DFT results

amorphous HfO2 with 6.7 OH per nm², reaction O-H* + GaMe3 → O-GaMe2* + CH4 (GaMe3 = trimethylgallium) at a full inhibitor layer of aniline (bound by aniline + OH* → C6H6N* + H2O; 4.2 per nm²), less one molecule per cell,, 1.19 nm² cell | r2SCAN+rVV10 (remark: not checked against measurements; one patch of a glass that a learned potential made) | ΔE‡ relative to the separated reactants: -0.26 eV | activation barrier relative to the adsorbed state: 0.44 eV | shift of the transition-state energy by the inhibitor, inhibited less uninhibited surface, each at its best site: 0.39 eV | reaction energy before product desorption, relative to the separated reactants: -2.05 eV | ΔE, separated reactants → separated products: -1.89 eV